DFT results

According to r2SCAN, Mn3 Te8 V1 [R-3m] has a calculated band gap of 0.00 eV.
According to r2SCAN, Hf5ZrCoIn2 [Amm2] has a density of 11.30 g/cm³, a mean distance to the nearest neighbour of 2.800 Å, a lattice constant a of 3.351 Å, a lattice constant b of 13.89 Å, a lattice constant c of 8.032 Å and a mean distance from Zr to its 2 nearest neighbours of 2.569 Å.
At the HSE06 level, Au8 Ca1 Ni4 [C2/m] shows a density of states within about 0.4 eV of the Fermi level of 0.391 states/eV per atom.
According to r2SCAN, neutral antisite palladium on the bismuth sublattice (Pd_Bi) in Bi1 Pd5 Se1 [P4/mmm] (28-atom supercell) (remark: doubtful: the average over energy may be far from the value at the Fermi level itself, and can even change the other way) has a density of states within about 0.4 eV of the Fermi level of 0.649 states/eV per atom.
At the PET-OMat-S (machine-learned potential) level, Ga substituting for Co in CoSn2 [I4/mcm] (1 in 8) shows a substitution energy of 0.68 eV.
According to PBEsol, a neutral scandium vacancy (V_Sc) (site 3 of 3) in C2 Hf1 Sc3 Sn2 [P3m1] (32-atom supercell) has a density of states within about 0.4 eV of the Fermi level of 0.368 states/eV per atom.
According to r2SCAN, Ga3 Ge2 Ir1 Sc1 Y2 [Amm2] has an energy of formation of -0.89 eV/atom.
According to HSE06, As2 Ca1 Y2 [P4/mbm] (remark: doubtful: it includes the strain energy of another functional's geometry) has an energy of formation of -1.33 eV/atom.
At the PBEsol level, Al1 Mn2 [Fmmm] (remark: doubtful: it relaxed to a cell whose proportions differ from the given one's by over 8%) shows a density of states within about 0.4 eV of the Fermi level of 0.801 states/eV per atom.
According to rVV10, Se2 Si1 [P-4m2] (remark: doubtful: differences from other cells or methods may come from unequal k-meshes, smearings or other settings) has a mean electron mass of 0.17 m_e.
At the LDA level, arsenopyrite-type RhP2 shows an onset of strong absorption (10 per μm) of 1.313 eV, a reflectance at 589 nm of 48.38 %, a refractive index at 589 nm of 5.158, an extinction coefficient at 589 nm of 1.431, a refractive index at 193 nm of 1.780 and an extinction coefficient at 193 nm of 2.334.
According to PBEsol, ScIrAl2 [Cmcm] has a bulk modulus of 124 GPa.